Computed values

intermetallic LaNiBi (F4̄3m), (110) surface, film thickness 9.4 Å; HSEsol; theoretical smallest direct gap: 0.760 eV
intermetallic Au₆Ag (P4/mmm), Zn replacing Ag, 1-in-4 replacement; AM05; density of states within about 0.4 eV of the Fermi level: 0.258 states/eV per atom
intermetallic Ti₃Zn₂Ga (P4/mmm), (110) surface, film thickness 5.9 Å; r2SCAN meta-GGA; work function: 3.91 eV
NaBaHgBi (F-43m), (110) surface, 8.5 Å film; HSE06 hybrid DFT; ionization potential: 3.61 eV
TaHf₂SSe₅ (P3m1), neutral Se vacancy (site 5 of 5), 36-atom simulation cell, with respect to the elemental phases; r2SCAN+D3(BJ)-ATM; defect formation energy: 4.04 eV
TiCo4Au (F-43m); DFT (PBEsol) (remark: doubtful); density of states within about 0.4 eV of the Fermi level: 1.228 states/eV per atom; spin polarisation near the Fermi level: -62.02 %; largest spin moment on one atom: 1.433 μB
CuBaP₂O₇ (P1̄); vdW-DF; largest spin moment on one atom: 0.000 μB
fluorite-type cobalt disilicide; PBEsol+DMFT; largest lasting moment of a d shell in the paramagnet: 0.016 μB; largest instantaneous moment of a d shell: 1.274 μB
InAl3P3Sb (R3m), Zn substituting for Al (next to 4 P), 1 in 12; DFT-LDA (remark: doubtful: it includes the strain energy of another functional's geometry); substitution energy: 0.84 eV
Mo3ReS7Te (Pm), neutral S vacancy (site 2 of 7), 24-atom cell, from the pure elements; rVV10; defect formation energy: 3.29 eV
intermetallic Pd₁₂In₃Sn (P4/mmm); r2SCAN meta-GGA; density of states within about 0.4 eV of the Fermi level: 0.669 states/eV per atom
MgMoN2 (P63/mmc); HSE06 hybrid DFT (remark: doubtful: it includes the strain energy of another functional's geometry); energy of formation: -0.93 eV per atom